Computed values

- vanadium nitride (P-6m2), Cd-on-vanadium substitution (Cd_V), chemical potentials bounded by the elemental phases or spontaneous vacancy formation, competing compounds not considered: optB86b-vdW on r2SCAN geometries (remark: not checked against measurements; a structure wasn't relaxed in its final electronic state) dissolution energy of Cd from bulk Cd (V-rich) 6.96 eV, dissolution energy of Cd from bulk Cd (N-rich) 4.23 eV
- a-SiO2 with F at an areal density of 4.1 × 10¹⁴ cm⁻², etch step (*O)SiF3 + ClF3(g) → *OClF2 + SiF4(g) (ClF3 breaking the last Si-O back bond; once the site has reacted with 2 HF), Si site with initial Si-F bond lengths of 1.56, 1.57 and 1.57 Å and Si-O of 1.60 Å, cleavage of the 1.60 Å bond, 1.45 nm² surface cell: HSE06-D3(BJ)//r2SCAN+rVV10 (remark: one edge is a state of the slab's back; one patch of a glass that a learned potential made; one site of one small amorphous model; the surface is metastable, as it has a lower form) computed electronic band gap of the thin slab prior to the step, with surface states included 7.71 eV, highest occupied level of the slab relative to the vacuum level before reaction -9.67 eV, LUMO level of the slab before the etch step (E_vac = 0) -1.96 eV, computed thin-slab band gap including surface states at the transition state 4.68 eV, computed band gap E_g of the thin slab after reaction (surface states included, any gas-phase product removed) 4.61 eV, highest occupied energy level of the slab relative to vacuum after the reaction step and removal of any gaseous product -8.91 eV
- amorphous Ga-Zn oxide (Ga:Zn = 5:1), O atom (bonded to 3 Ga; 2.64 Å from the defect) at an O vacancy with one H 2.4 Å away (charge -1; as H on metal; the missing O was bonded to 2 Ga and 1 Zn; the metals nearest to the vacant site are Ga at 1.5 Å, Zn at 1.7 Å, Ga at 2.1 Å, Ga at 2.6 Å and Ga at 2.9 Å): HSE06 on r2SCAN geometries (remark: such values missed their lab check; a learned potential made the glass; metals trap two of the electrons) ¹⁷O NMR quadrupolar coupling parameter C_Q 4.16 MHz
- amorphous In-Ga-Zn oxide (In:Ga:Zn = 4:2:3), hydroxyl's O at interstitial H (charge -1; with two electrons trapped on metals): LAK ΔSCF on r2SCAN geometries (remark: a learned potential made the glass; most sites may ionize in a larger cell; some sites include a lasting rearrangement of the glass; most sites are probably less stable than at charge +1) 1-sigma scatter of the oxygen 1s core-electron binding energy shift (ΔCEBE) across 24 sites 0.44 eV
- F-covered Si(110) with one adatom bound to each topmost Si, etch step (*Si)(*SiF)2SiF + HCl(g) → (*Si)(*SiF)SiClF + *SiHF (HCl breaking the Si-Si chain bond), periodic slab with a lateral area of 1.25 nm²: r2SCAN+rVV10 r(Si–Cl) (newly formed bond, product) 2.06 angstrom, r(Si–H) (newly formed bond, product) 1.51 angstrom
- Ni(acac)2 adsorbed on Ni/Si-terminated NiSi(111) precovered with 3.9 CH3 per nm², 1.54 nm² cell, acac: acetylacetonate: rev-vdW-DF2 shortest C-Si distance (adsorbate C, surface Si) 1.96 angstrom, shortest O-Si distance (adsorbate O, surface Si) 1.80 angstrom, shortest C-Ni distance (adsorbate C, surface Ni) 2.20 angstrom, maximum C-C bond length within the adsorbate 1.52 angstrom, r_max(Ni–O), adsorbate-internal bonds 1.94 angstrom, r_max(C–O), adsorbate-internal bonds 1.46 angstrom
- 4H-silicon carbide, B-on-Si substitution paired with a Cl-on-C substitution (BSi–ClC), 4H polytype, charge -1, spin 1/2, on the hexagonal site of C and the quasi-cubic site of Si, about C1 symmetry, nucleus: Cl with 2 Si at 2.14 to 2.44 Å and 1 B at 2.31 Å, part of the defect, 2.44 Å from the atom with the most spin: PBEsol on HSE06 geometries (remark: the isotropic part lacks core polarization; in a test radical the isotropic part was over 25% off the all-electron value) isotropic part of the ³⁵Cl hyperfine interaction 39.8 MHz, anisotropic ³⁵Cl hyperfine parameter b (A∥ = a + 2b) 2.66 MHz
- amorphous InGaZnO_x (In/Ga/Zn molar ratio 3/1/2), In atom (bonded to 5 O; 3.17 Å from the defect) at interstitial H (charge -1; as a hydroxyl; nearest metals Ga at 2.3 Å, In at 2.6 Å, In at 2.8 Å, In at 2.8 Å and Ga at 3.0 Å): r2SCAN (remark: such values missed their lab check, which had only other elements; a learned potential made the glass; it may ionize in a larger cell; metals trap two of the electrons, and in HSE06 such forms are almost never as stable as charge +1) ¹¹⁵In C_Q -252 MHz, EFG asymmetry parameter η 0.61
- elementary step ZrF4(ads) + SiI3(ads) → ZrF3(ads) + SiFI3(ads) on Si-terminated ZrSi2(021) (c < a < b axis setting): harmonic transition-state theory on r2SCAN+rVV10//rev-vdW-DF2 (remark: the same calculation in rev-vdW-DF2 missed its lab check on barriers; further bonds break past the saddle) log10(k_f/s⁻¹) at 200 °C, per site at unit coverages 2.7, log10(k_f/s⁻¹) at 300 °C, per site at unit coverages 4.5, log10(k_f/s⁻¹) at 400 °C, per site at unit coverages 5.9, log10 of the backward rate constant in site⁻¹ s⁻¹ at 300 °C and unit coverages 12.8
- rock salt magnesium oxide, N-on-O substitution paired with a Ti-on-Mg substitution (NO–TiMg), charge 0, C4v symmetry, atom: the defect's N, with 1 Ti and 5 Mg as neighbours: r2SCAN highest local vibrational mode (LVM) frequency with only this atom allowed to move 706 cm-1, Einstein wavenumber along the intermediate principal axis (all other atoms fixed) 551 cm-1, Einstein-oscillator wavenumber ν̃_E for one atom vibrating along its axis of smallest force constant in an otherwise rigid lattice 551 cm-1
- ScAl (Pm-3m), Na-on-Al substitution (NaAl): optB86b-vdW on r2SCAN geometries (remark: not checked against measurements) Na impurity formation energy, referenced to bulk Na and bulk Al 1.81 eV
- 6-coordinate surface site on α-AlF3(01-12), ligand transfer F* + B(CH3)3 → CH3* + BF(CH3)2, which hands CH3 to a top Al atom (originally bonded to 6 F), lateral cell area of 1.92 nm²: rev-vdW-DF2//r2SCAN+rVV10 (remark: not checked against measurements) ΔE_ads before reaction (negative if bound) -0.55 eV, ΔE_rxn (separated reactants → separated products) 0.43 eV, reaction energy with products still adsorbed, relative to the separated reactants -0.67 eV, desorption energy (E_des) of the gas-phase product 1.10 eV
- vanadium aluminum carbide (P63/mmc), vacancy-mediated migration of Rh, Al-site substitutional–vacancy pair, vacancy also on the Al site: PBEsol on r2SCAN geometries (remark: the same calculation in r2SCAN missed its lab check) activation energy for diffusion with a frozen-in vacancy concentration 1.09 eV
- amorphous Ga-Zn mixed oxide with a molar Ga-to-Zn ratio of 1:2, O atom (of a hydroxyl; neighbours Ga at 1.91 Å (which has 4 O), Zn at 2.06 Å (4 O), Zn at 2.15 Å (4 O); H at 0.980 Å; 0.98 Å from the defect) at interstitial H (charge -1; as a hydroxyl; nearest metals Ga at 2.4 Å, Zn at 2.4 Å, Zn at 2.5 Å, Zn at 2.6 Å and Zn at 2.7 Å): HSE06 ΔSCF on r2SCAN geometries (remark: a learned potential made the glass; metals trap two of the electrons, and in HSE06 such forms are almost never as stable as charge +1; without the cell's charged background, about 0.2 eV higher per unit of positive charge) E_B(O 1s) − ⟨E_B(O 1s, defect-free film)⟩ 1.87 eV
- beta-Ga2O3 (C2/m), Fe on Ga's site next to In on Ga's site, charge 0, spin 5/2, on the Ga site with 6 O at a mean 2.00 Å and the Ga site with 6 O at a mean 2.00 Å, about C1 symmetry, nucleus: O with 3 Ga at 1.86 to 2.07 Å and 1 Fe at 2.10 Å, 2.1 Å from the atom with the most spin: HSE06 ¹⁷O A-tensor eigenvalue of smallest magnitude -6.82 MHz, intermediate-magnitude principal value of the ¹⁷O hyperfine tensor -6.96 MHz, oxygen-17 hyperfine interaction tensor eigenvalue farthest from zero -14.6 MHz, core contribution to the ¹⁷O Fermi contact term 1.89 MHz
- β-Si3N4(0001) with 6.0 Si-H and 6.0 NH per nm², O atom (in HO2; bonded to O, and to Si of the surface) of reacted O2 (turned into HO2 (with H from the slab, on Si)), surface coverage 0.67 nm⁻²: r2SCAN ΔSCF on r2SCAN+rVV10 geometries (remark: not checked against measurements; other products may be lower; less sure, as electrons probably drifted into a level that the hole pulls down) O 1s core-level shift with respect to O bound to 2 H atoms in gaseous H2O -2.70 eV, final-state component ΔE_final of the O 1s shift from O bonded to 2 H in H2O gas -3.30 eV